DFT results

When Ba₂CdSn₂Zn [#12] is calculated with SOGGA (remark: doubtful: it includes the strain energy of another functional's geometry), the mixing energy relative to BaZnSn and BaCdSn in the P63/mmc structure is 4.883 meV atom⁻¹.